DFT results

When ZrFe2Sn intermetallic (Fm-3m) is calculated with r²SCAN (remark: doubtful: a missing or small moment may come from starting with too little spin, or none), the harmonic average of the effective mass of holes over crystal directions is 0.360 m_e, the Voigt–Reuss–Hill shear modulus is 117.6 GPa, the Young's modulus (Voigt–Reuss–Hill average) is 291.5 GPa, the C11 is 346.0 GPa and the C12 is 106.4 GPa.

We ran mBJ on scheelite O4SrW (I41/a) (remark: doubtful) and found that its harmonic average of the effective mass of holes over crystal directions is 3.106 m_e.